Computed values

At the DFT-HSE06 level, Cu8Mo3O16(SO4) (space group Pm, No. 6) shows a calculated E_gap of 3.23 eV. At the DFT-HSE06 level, mercury(II) selenide (HgSe) (space group P-3m1, No. 164) shows a calculated E_gap of 0.11 eV. Experimentally, HgSe (F-43m) has a band gap of 0.0 eV (zero-gap material). At the DFT-r2SCAN level, ScIn2GaO6 (space group Pna21, No. 33) shows a calculated E_gap of 2.72 eV. According to DFT-r2SCAN, SrB5C2N3 (space group Cmcm, No. 63) has a calculated E_gap of 1.00 eV. According to GW (G₀W₀@r2SCAN), NaBC (space group P-6m2, No. 187) has a calculated E_gap of 1.15 eV. According to GW (G₀W₀@r2SCAN), MgB2N2 (space group R-3m, No. 166) has a calculated E_gap of 3.70 eV. According to DFT-HSE06, Ba4Ti11O26 (space group P1, No. 1) has a calculated E_gap of 4.20 eV. At the DFT-HSE06 level, Ga4Se3S (space group P63mc, No. 186) shows a calculated E_gap of 1.98 eV. According to DFT-HSE06, BeSiAs2 (space group P-4m2, No. 115) has a calculated E_gap of 1.32 eV. At the r2SCAN+D4 level, GaSiTe (space group R-3m) shows a calculated E_gap of 0.86 eV. According to DFT-r2SCAN, CdZnSi2As4 (space group I-4, No. 82) has a calculated E_gap of 1.28 eV. According to DFT-HSE06, BiIn2AsS2 (space group P3m1, No. 156) has a calculated E_gap of 0.22 eV. At the revTPSS level, Pd5Tl3 (space group Pmma, No. 51) shows a calculated E_gap of 0.00 eV. At the DFT-HSE06 level, Al3SbTe2 (space group P3m1, No. 156) shows a calculated E_gap of 1.28 eV. According to DFT-HSE06, cobalt(II) pyrovanadate (Co2V2O7) (space group P-1, No. 2) has a calculated E_gap of 2.73 eV. According to r2SCAN+rVV10, Be2PN3 (space group Imm2, No. 44) has a calculated E_gap of 3.25 eV.